## alpha-SnS in Pnma
DFT-r2SCAN results
shear modulus: 19 GPa
Young's modulus: 45 GPa
lab value: shear modulus = 14.5 GPa (ultrasonic pulse echo), Young's modulus = 39.6 GPa (ultrasonic pulse echo)